Calculated properties

compound & symmetry & system & theory & hydrogen adsorption energy calculated with the RPBE functional [eV] & nitrogen adsorption energy calculated with the RPBE functional [eV] & RPBE adsorption energy of H relative to that of N [eV] \\
\hline
NdNi2Si2 & I4/mmm & (103) surface & RPBE & -0.32 & -0.57 & 0.25 \\